When the (110) surface of Li2CaBr4 [C2/m] (4.0 Å film) is calculated with PBEsol+D3(BJ), the E_vac − E_CBM is 2.35 eV.

We ran TASK on the (010) surface plane of HgGeSe [P2₁/m, #11] (t_film = 9.9 Å) and found that its E_vac − E_CBM is 3.45 eV.

When a 2D sheet of ordered InTe₀.₅Se₀.₅ [P3̄m1, #164] (2-layer) is calculated with LDA, the E_vac − E_CBM is 4.83 eV.

When the (112̄0) surface plane of Ba₂H₃I [P3̄m1, #164] (t_film = 8.9 Å) is calculated with HSE06, the E_vac − E_CBM is 0.91 eV.